Simulation summary

Crystal & Space group & Case & Method & Remark & A$_{iso}$(⁶⁹Ga) [MHz] & Anisotropic part (A∥ − a$_{iso}$)/2 of the ⁶⁹Ga hyperfine interaction [MHz] \\
\hline
β-Ga$_2$O$_3$ & C2/m & complex formed by a Hf-on-Ga substitution and a Li-on-Ga substitution (HfGa–LiGa), charge +1, spin 1, on the Ga site with 4 O at a mean 1.84 Å and the Ga site with 6 O at a mean 2.00 Å, about C1 symmetry, nucleus: Ga with 6 O at 1.92 to 2.09 Å, 2.02 Å from the atom with the most spin & HSE & the isotropic part lacks core polarization & -32.0 & -0.30 \\